DFT results

* CaO6TeZr (#149), neutral V_O center: r2SCAN ΔM_tot per vacancy 0.00 μ_B